crystal	system	method	remark	result
(2×1)-reconstructed Ge(100) carrying one Cl on every dimer atom	etch step (*Ge)GeCl3 + H(g) → *Ge• + GeHCl3(g) (H• breaking the last Ge-Ge back bond; once the site has reacted with 2 Cl2), 1.28 nm² surface cell	r2SCAN+rVV10	includes the strain of a crowded layer	Ge-H distance at the transition state (a bond that the reaction forms) 2.03 Å; Ge-Ge distance at the transition state (a bond that the reaction breaks) 2.59 Å; lower bound on the transition state's imaginary frequency 253 cm-1
CH2NH2(ads) → CH2(ads) + NH2(ads) on PtSi(011) with Si termination, axes b < a < c	-	RPBE//rev-vdW-DF2	-	activation barrier from the adsorbed reactant 0.74 eV
adsorbate-free Ru(0001) surface	ordered monolayer of the phosphonic acid C12H11O3P (R-PO(OH)2 → RPO3H* + ½ H2, R = biphenyl-4-yl), molecules packed at 3.17 per nm², 1 to a cell	optB88-vdW on rev-vdW-DF2 geometries	this kind of calculation missed its lab check; such changes were mostly too negative; noisy by about 0.05 eV	change in work function on coating -1.49 eV
a-InGaZnO (In:Ga:Zn = 1:2:1)	O atom (bonded to 2 Ga and 1 Zn; 2.75 Å from the defect) at an O vacancy (charge 0; the missing O was bonded to 1 In, 2 Ga and 1 Zn; nearest metals Ga at 1.6 Å, In at 1.7 Å, Ga at 2.5 Å, Zn at 2.6 Å and In at 3.8 Å)	HSE06 on r2SCAN geometries	such values missed their lab check; a learned potential made the glass	quadrupole coupling C_Q of ¹⁷O 5.06 MHz
unimolecular decomposition HfH2F⁻ → H⁻ + HfHF in vacuum	-	ωB97M-V//ωB97X-D3(BJ)	not checked against measurements; spin-contaminated	dissociation energy at 0 K 3.02 eV
the reaction SiO* → O* + Si* on Co/Si-terminated CoSi(100)	-	rev-vdW-DF2	not checked against measurements	reaction energy (each species adsorbed separately) 0.48 eV
otherwise H-covered 4H-SiC(000-1) with bilayer steps	reaction SiH3* + H* → SiH2* + H2(g) (elimination from an adsorbed fragment; the group's H leaves with the other site's H) at two neighbouring atoms of a step's edge (Si-SiH3 and Si-H), 2.62 nm² cell	RPBE//r2SCAN+rVV10	not checked against measurements	reaction energy (to the separated products) 1.15 eV; reaction energy (to the adsorbed products, before desorption) 1.17 eV; desorption energy of the gaseous product -0.02 eV
cubic boron arsenide	point defect Ni_i, neutral charge state	HSE06 (partly with r2SCAN force constants) + T-matrix	not checked against measurements	resonant phonon-scattering frequency 2.1 THz
gaseous Zr(NMe2)(OH)2⁻	singlet, anion of: (dimethylamido)dihydroxozirconium	ωB97X-D3(BJ)	more diffuse functions might bind the anion more	Hirshfeld charge on the Zr atom -0.03 e; Hirshfeld charge on the dimethylamido ligand -0.34 e; Hirshfeld charge on each hydroxo ligand -0.32 e
gaseous Co(C14H20Si2) (C14H20Si2 has SMILES C[Si](C)(c1ccc[cH-]1)[Si](C)(C)[c-]1cccc1)	from the crystal with space group P21, 2 formula units per primitive cell	r2SCAN on an unrelaxed geometry taken from a crystal	-	energy of the S = 3/2 state relative to the S = 1/2 state 118 kJ/mol; energy of the S = 5/2 state relative to the S = 1/2 state 529 kJ/mol
beta-Si3N4 (0001) surface, 6.0 NH2/nm² + 6.0 NH/nm²	reaction N-BCl2* + NH3 + NH3 → N-BCl(NH2)* + NH3·HCl (co-reactant's ligand exchange; following N-H* + BCl3 → N-BCl2* + HCl; the grafted B is bonded to one NH of the surface), 1.50 nm² surface cell	ωB97M-V//r2SCAN+rVV10	not checked against measurements	co-adsorption energy of both molecules before reaction (negative if bound) -1.34 eV; reaction energy (from the separated reactants to the adsorbed products, before desorption) -1.40 eV
Cl-covered Si(001)-2×1 with rebonded SB steps	reaction Si2H6(g) + Cl* → SiH3* + SiH3Cl(g) (exchange with a surface group; the two bonds swap partners) at a surface Si atom that is rebonded to a step, 4.73 nm² cell	HSE06-D3(BJ)//r2SCAN+rVV10 with a ωB97M-V cluster correction	not checked against measurements; other bonds change too; the product isn't quite the equation's	reaction energy (from the separated reactants to the separated products) -0.37 eV; reaction energy (from the separated reactants to the adsorbed products, before desorption) 1.27 eV